Simulation summary

bare Ru(0001), reaction Ru(EtCp)2 → C14H17Ru* + H* (by C-H scission; Ru(EtCp)2 = bis(ethylcyclopentadienyl)ruthenium) at a full inhibitor layer of pinacolborane (bound by HBpin → BC6H12O2* + ½ H2; 2.5 per nm²), less one molecule per cell,, 1.57 nm² cell | optB88-vdW//r2SCAN+rVV10 (remark: not checked against measurements; an unconfirmed saddle) | TS energy relative to separated reactants: -0.25 eV | activation barrier relative to the adsorbed state: 0.28 eV | change in transition-state energy due to the inhibitor (inhibited − uninhibited, most favorable site on each): 1.42 eV
amorphous HfO₂ surface bearing 6.7 OH groups per nm², reaction O-[C3H9Si]* + ZrCp(NMe2)3 → O-Zr(C5H5)(NMe2)2* + [C3H9Si]NMe2 (ZrCp(NMe2)3 = (cyclopentadienyl)tris(dimethylamido)zirconium) at a full inhibitor layer of (dimethylamino)trimethylsilane (bound by SiMe3(NMe2) + H* → SiC3H9* + C2H7N; 2.5 per nm²), less one molecule per cell,, surface cell area 1.19 nm² | optB88-vdW//r2SCAN+rVV10 (remark: not checked against measurements; from a constrained structure, not a true saddle; one patch of a glass that a learned potential made) | TS energy relative to separated reactants: 0.52 eV | activation barrier relative to the adsorbed state: 1.96 eV